DFT results

Q: What does MACE-MPA-0 (machine-learned potential) give for ordered GaP0.4As0.6 [#119] (remark: without LO-TO splitting)?
A: The highest phonon wavenumber at q = 0 (without LO–TO splitting) is 342 1/cm.

Task: estimate the PBEsol result for Mg1 Se7 Y4 [#8] (+3% axial strain along [010] at fixed cross-section) (remark: without LO-TO splitting).
Answer: highest phonon wavenumber at q = 0 (without LO–TO splitting) 241 1/cm

Q: What does vdW-DF3-opt1 give for Ag2Si [P4/nmm] (remark: without LO-TO splitting)?
A: The highest phonon wavenumber at q = 0 (without LO–TO splitting) is 292 1/cm.

Task: estimate the PET-MAD-S 1.6 (machine-learned potential) result for Ca1 F1 H3 K2 [#71] (+1% equibiaxial strain in (001)) (remark: without LO-TO splitting).
Answer: highest phonon wavenumber at q = 0 (without LO–TO splitting) 1256 1/cm

Q: What does HSE06 give for Co1 La3 Sn1 [#221] (+1.6% equibiaxial strain in (111)) (remark: without LO-TO splitting)?
A: The highest phonon wavenumber at q = 0 (without LO–TO splitting) is 122 1/cm.

Q: What does PBEsol give for Nb1 Ru2 Ta2 W1 [#65] (remark: without LO-TO splitting)?
A: The highest phonon wavenumber at q = 0 (without LO–TO splitting) is 241 1/cm.

Q: What does HSE06 give for SrBeSbH [P3m1] (+3% uniaxial strain along [0001], other dimensions held) (remark: without LO-TO splitting)?
A: The highest phonon wavenumber at q = 0 (without LO–TO splitting) is 1470 1/cm.

Q: What does r2SCAN give for RbHS [R3m] (at 3 GPa) (remark: without LO-TO splitting)?
A: The highest phonon wavenumber at q = 0 (without LO–TO splitting) is 2690 1/cm.